DFT results

Task: estimate the transition-state theory on r²SCAN+rVV10 result for a single Co atom adsorbed at an A-type, square-microfaceted step of Os(0001) (remark: this method missed its lab check on barriers).
Answer: jump rate per path parallel to the step at its foot, 25 °C 0.0086 s⁻¹, jump rate per path parallel to the step at its foot, 100 °C 8.5 s⁻¹, jump rate per path parallel to the step at its foot, 250 °C 22000 s⁻¹ and jump rate per path parallel to the step at its foot, 400 °C 1.7e+06 s⁻¹

Q: What does transition-state theory on PBEsol give for one adsorbed Al atom at a B-type step (triangular microfacet) of Al(111) with an alternating Al–Mn step edge (remark: the same calculation in r2SCAN+rVV10 missed its lab check on barriers; the added element's arrangement is assumed)?
A: The jump rate per path parallel to the step at its foot, 25 °C is 14 s⁻¹, the jump rate per path parallel to the step at its foot, 100 °C is 2800 s⁻¹, the jump rate per path parallel to the step at its foot, 250 °C is 1.2e+06 s⁻¹ and the jump rate per path parallel to the step at its foot, 400 °C is 3.3e+07 s⁻¹.

Task: estimate the transition-state theory on RPBE with r²SCAN+rVV10's prefactor result for a single Au adatom at a close-packed step of Ag(100) (remark: the same calculation in r2SCAN+rVV10 missed its lab check on barriers).
Answer: jump rate per path parallel to the step at its foot, 25 °C 7e+07 s⁻¹, jump rate per path parallel to the step at its foot, 100 °C 5.6e+08 s⁻¹, jump rate per path parallel to the step at its foot, 250 °C 6e+09 s⁻¹ and jump rate per path parallel to the step at its foot, 400 °C 2.2e+10 s⁻¹

Q: What does transition-state theory on r²SCAN+rVV10 give for a single Rh atom adsorbed at an A-type, square-microfaceted step of Au(111) (remark: this method missed its lab check on barriers; the adatom is metastable, as it's lower once it enters or rearranges the surface)?
A: The jump rate per path parallel to the step at its foot, 25 °C is 19 s⁻¹, the jump rate per path parallel to the step at its foot, 100 °C is 3600 s⁻¹, the jump rate per path parallel to the step at its foot, 250 °C is 1.4e+06 s⁻¹ and the jump rate per path parallel to the step at its foot, 400 °C is 3.8e+07 s⁻¹.

Task: estimate the transition-state theory on PBEsol result for Mg/Ta(110), single adatom at a close-packed step (remark: the same calculation in r2SCAN+rVV10 missed its lab check on barriers).
Answer: jump rate per path parallel to the step at its foot, 25 °C 8.3e+09 s⁻¹, jump rate per path parallel to the step at its foot, 100 °C 2.6e+10 s⁻¹ and jump rate per path parallel to the step at its foot, 250 °C 9.6e+10 s⁻¹

Task: estimate the transition-state theory on r²SCAN+rVV10 with PBEsol's prefactor result for a single Fe adatom at a B step (with a triangular microfacet) of Ti(0001) (remark: this method missed its lab check on barriers; the adatom is metastable, as it's lower once it enters or rearranges the surface; functionals disagree on its spin; the prefactor is assumed, and may be tenfold off; only a scale, as the barrier is under 3 kT).
Answer: jump rate per path parallel to the step at its foot, 250 °C 1.4e+11 s⁻¹ and jump rate per path parallel to the step at its foot, 400 °C 2.7e+11 s⁻¹

Task: estimate the transition-state theory on r²SCAN+rVV10 with PBEsol's prefactor result for Ir/Nb(110), single adatom at a close-packed step (remark: this method missed its lab check on barriers; the adatom is metastable, as it's lower once it enters or rearranges the surface; the slab's magnetism may be an artefact).
Answer: jump rate per path parallel to the step at its foot, 25 °C 790 s⁻¹, jump rate per path parallel to the step at its foot, 100 °C 58000 s⁻¹, jump rate per path parallel to the step at its foot, 250 °C 7.9e+06 s⁻¹ and jump rate per path parallel to the step at its foot, 400 °C 1.2e+08 s⁻¹

Task: estimate the transition-state theory on r²SCAN+rVV10 with PBEsol's prefactor result for a single Bi atom adsorbed at an A-type, square-microfaceted step of Pd(111) (remark: this method missed its lab check on barriers; the slab's magnetism may be an artefact).
Answer: jump rate per path parallel to the step at its foot, 25 °C 470000 s⁻¹, jump rate per path parallel to the step at its foot, 100 °C 1e+07 s⁻¹, jump rate per path parallel to the step at its foot, 250 °C 3.3e+08 s⁻¹ and jump rate per path parallel to the step at its foot, 400 °C 2.3e+09 s⁻¹

Q: What does transition-state theory on RPBE with PBEsol's prefactor give for Co/Ru(0001) (single adatom, B step, triangular microfacet) (remark: the same calculation in r2SCAN+rVV10 missed its lab check on barriers)?
A: The jump rate per path parallel to the step at its foot, 25 °C is 45000 s⁻¹, the jump rate per path parallel to the step at its foot, 100 °C is 1.5e+06 s⁻¹, the jump rate per path parallel to the step at its foot, 250 °C is 8.6e+07 s⁻¹ and the jump rate per path parallel to the step at its foot, 400 °C is 8.1e+08 s⁻¹.

Q: What does transition-state theory on RPBE with PBEsol's prefactor give for a single Pt adatom at an A step (with a square microfacet) of Hf(0001) (remark: the same calculation in r2SCAN+rVV10 missed its lab check on barriers; the program warned about an electronic state; the slab's magnetism may be an artefact)?
A: The jump rate per path parallel to the step at its foot, 25 °C is 12 s⁻¹, the jump rate per path parallel to the step at its foot, 100 °C is 2200 s⁻¹, the jump rate per path parallel to the step at its foot, 250 °C is 850000 s⁻¹ and the jump rate per path parallel to the step at its foot, 400 °C is 2.3e+07 s⁻¹.

Q: What does transition-state theory on RPBE with r²SCAN+rVV10's prefactor give for Mn/Pt(100), single adatom at a close-packed step (remark: the same calculation in r2SCAN+rVV10 missed its lab check on barriers)?
A: The jump rate per path parallel to the step at its foot, 25 °C is 2700 s⁻¹, the jump rate per path parallel to the step at its foot, 100 °C is 190000 s⁻¹, the jump rate per path parallel to the step at its foot, 250 °C is 2.5e+07 s⁻¹ and the jump rate per path parallel to the step at its foot, 400 °C is 3.8e+08 s⁻¹.

Task: estimate the transition-state theory on PBEsol with r²SCAN+rVV10's prefactor result for a single Rh adatom at an A step (with a square microfacet) of Re(0001) (remark: the same calculation in r2SCAN+rVV10 missed its lab check on barriers).
Answer: jump rate per path parallel to the step at its foot, 25 °C 1e-07 s⁻¹, jump rate per path parallel to the step at its foot, 100 °C 0.00090 s⁻¹, jump rate per path parallel to the step at its foot, 250 °C 29 s⁻¹ and jump rate per path parallel to the step at its foot, 400 °C 9000 s⁻¹

Task: estimate the transition-state theory on RPBE with r²SCAN+rVV10's prefactor result for a single Pd adatom at a close-packed step of Cu(100) (remark: the same calculation in r2SCAN+rVV10 missed its lab check on barriers).
Answer: jump rate per path parallel to the step at its foot, 25 °C 1e+07 s⁻¹, jump rate per path parallel to the step at its foot, 100 °C 1.3e+08 s⁻¹, jump rate per path parallel to the step at its foot, 250 °C 2.3e+09 s⁻¹ and jump rate per path parallel to the step at its foot, 400 °C 1.1e+10 s⁻¹

Task: estimate the transition-state theory on r²SCAN+rVV10 result for Nb/Ir(100), single adatom at a close-packed step (remark: this method missed its lab check on barriers).
Answer: jump rate per path parallel to the step at its foot, 25 °C 0.00018 s⁻¹, jump rate per path parallel to the step at its foot, 100 °C 0.36 s⁻¹, jump rate per path parallel to the step at its foot, 250 °C 2100 s⁻¹ and jump rate per path parallel to the step at its foot, 400 °C 250000 s⁻¹

Task: estimate the transition-state theory on r²SCAN+rVV10 with RPBE's prefactor result for a single Ti adatom at a close-packed step of fcc Co(100) (remark: this method missed its lab check on barriers).
Answer: jump rate per path parallel to the step at its foot, 25 °C 2.4e+10 s⁻¹ and jump rate per path parallel to the step at its foot, 100 °C 6e+10 s⁻¹

Q: What does transition-state theory on r²SCAN+rVV10 with PBEsol's prefactor give for a single Ag adatom at a close-packed step of V(110) (remark: this method missed its lab check on barriers)?
A: The jump rate per path parallel to the step at its foot, 25 °C is 1.1e+10 s⁻¹ and the jump rate per path parallel to the step at its foot, 100 °C is 3e+10 s⁻¹.